Calculated properties

The (0 1 0) facet of bismuth selenochloride (No. 62) (4.2 Å film) was studied in HSE06@PBE, where its computed smallest direct gap equals 3.201 eV.